Computed values

Task: estimate the derived from HSE06, and from the study of a defect (r²SCAN, against HSE06's band edges) result for Fe_{Lu} in cubic BiLu3S6 (Ia-3).
Answer: energy separation between the iron acceptor level and the closer band edge 1.04 eV

Q: What does derived from HSE06, and from the study of a defect (r²SCAN, against HSE06's band edges) give for Fe on B's site in CuZnBeSi4BN8 (Pmn21)?
A: The energy separation between the iron acceptor level and the closer band edge is 2.22 eV.

Q: What does derived from HSE06, and from the study of a defect (r²SCAN, against HSE06's band edges) give for Fe_{Al} in monoclinic Al2ZnCuSi3BN8 (Pc)?
A: The energy separation between the iron acceptor level and the closer band edge is 1.92 eV.